| formula | symmetry | case | functional | κ-weighted median phonon group velocity for transport along the most conductive direction [km s⁻¹] | median relaxation time τ of the heat carriers in the direction of maximum thermal conductivity [ps] |
|---|---|---|---|---|---|
| UP2S7 | Fddd | at 300 K | r²SCAN+rVV10 | 2.1 | 34 |